Computed values

Cs₂PbZn₂S₄ (C2/m), S-site Cl (3-fold site), 1-in-12 replacement; HSE06 hybrid DFT; calculated largest gap near EF: 1.796 eV; calculated electronic gap between occupied and empty levels: 0.000 eV
HfTiTaPd (P4mm); MACE-MPA-0 (machine-learned potential); cell volume per atom: 18 A^3/atom
MgCu₂I₄ (I-42m); PET-MAD-S 1.6 (machine-learned potential); formation enthalpy: -0.7 eV/atom
MoRu₂Al (P4/mmm); DFT (PBEsol); elastic-constant Debye temperature TD: 504.6 K
Nb7Fe6 (R-3m), (10-11) surface, 4.2 Å film; DFT (PBEsol); work function φ: 4.1 eV
Pt4Sn (I4/m), (100) surface, 9.4 Å film; MS0; work function φ: 5.1 eV
AgCuFe₂O₄ (P-6m2), Ag-site Mn, 1-in-4 replacement; r2SCAN meta-GGA; total spin moment per cell: 44 μB; maximum site-projected spin moment: 4.028 μB
Mg₄Ru₂IrAu (C2/m); HSE06 hybrid DFT; calculated VBM–CBM gap: 0.0 eV
Ta₂Mo₃CrC₆ (P3m1), C-site Si (site 1 of 6), 1-in-24 replacement; r2SCAN meta-GGA; ΔE_sub: 3.0 eV
SrGeF₆ (Fm-3m); DFT (PBEsol); Hill-averaged Poisson ratio: 0.330
fluorite CaF₂, Ca-site Rh, 1-in-8 replacement; WC; total spin moment per cell: 3 μB; maximum site-projected spin moment: 2.235 μB
Fe5B2Si (I4/mcm); PBEsol+DMFT; maximum long-time d-shell magnetic moment in the paramagnetic phase: 1.142 μB; max. d-shell μ_inst: 2.027 μB
ZrPd₁₂Bi₃ (P4/mmm), neutral vacant Pd site (site 3 of 5), calculated in a cell of 32 atoms; r2SCAN meta-GGA (remark: doubtful: the average over energy may be far from the value at the Fermi level itself, and can even change the other way); average DOS within approximately ±0.4 eV of the Fermi level: 0.501 states/eV per atom
Y5Cu4Al (P4/mmm), (110) surface, 9.7 Å film; DFT-LDA (remark: doubtful: it includes the strain energy of another functional's geometry); surface energy per unit area: 1.3 J m-2
Lu₂ZrO₅ (Cmcm), (001) surface, slab thickness = 10.7 Å; HSE06 hybrid DFT; calculated VBM–CBM gap: 4.5 eV
Ca₂NiTe₄O₁₀Cl₂ (P-1), neutral vacant Te site (3-fold site), calculated in a cell of 38 atoms; PBEsol+DMFT; maximum long-time d-shell magnetic moment in the paramagnetic phase: 1.031 μB; max. d-shell μ_inst: 1.553 μB
Na₆H₂Cl₃F (Cm); r2SCAN meta-GGA; conduction-band effective mass: 0.51 m₀
Ba2Bi2O2Te3 (C2/m), (010) surface, 8.7 Å film; PBEsol+D3(BJ) (remark: doubtful: it includes the strain energy of another functional's geometry); surface energy per unit area: 0.7 J m-2
HfZrCu6 (R-3); HSE06 hybrid DFT; calculated VBM–CBM gap: 0.0 eV
LaInZnTe₃ (Cmcm); HSE06 hybrid DFT; calculated largest gap near EF: 1.659 eV; calculated electronic gap between occupied and empty levels: 1.659 eV
Na2Ge3P3 (P-1), Ca substituting for Na (12-fold site), 1 in 8; DFT-LDA; calculated largest gap near EF: 0.885 eV; calculated electronic gap between occupied and empty levels: 0.000 eV
CoNi₂ (I4₁/amd), (001) surface, slab thickness = 20.7 Å; PET-OMat-S (machine-learned potential); surface energy per unit area: 2.6 J m-2
Cu₈Sb, (110) thin film, thickness of about 11 Å, with substitution of the outermost Cu by Mn; DFT-LDA; total magnetic moment per atom: 1.2 Bohr magnetons per atom
La₅PSb₄ (I4/mmm), (001) surface, slab thickness = 15.9 Å; DFT-LDA; work function φ: 4.1 eV
Rb2ScInCl6 (R-3), neutral H interstitial, 30-atom cell, from the pure elements; DFT (PBEsol); formation energy: 1.6 eV
Hf₂Ru₆B (Fm-3m), B-site C, 1-in-4 replacement; DFT (PBEsol); average DOS within approximately ±0.4 eV of the Fermi level: 1.095 states/eV per atom
CaYAgCu (F-43m), Ag-site Pb, 1-in-8 replacement; HSE06 hybrid DFT (remark: doubtful); ΔE_sub: -1.1 eV
FePdNi₆ (P-6m2), neutral Fe antisite on the Ni site (site 1 of 2), 24-atom cell, chemical potentials of the pure elements; DFT (PBEsol); formation energy: -0.2 eV
Li₂EuGeS₄ (I-42m), Li-site Cd, 1-in-8 replacement; r2SCAN meta-GGA (remark: doubtful); total spin moment per cell: 27.96 μB; maximum site-projected spin moment: 6.911 μB
Ni₃AuO (Pm-3m); r²SCAN+rVV10; average DOS within approximately ±0.4 eV of the Fermi level: 1.227 states/eV per atom
MnZnGa₂ (P4/mmm), Zn-site Al, 1-in-8 replacement; r2SCAN meta-GGA (remark: doubtful); ΔE_sub: 0.0 eV
Y₃AuZn₂ (P-3m1), (10-10) surface, slab thickness = 13.0 Å; HSE12 (remark: doubtful: it includes the strain energy of another functional's geometry); surface energy per unit area: 1.3 J m-2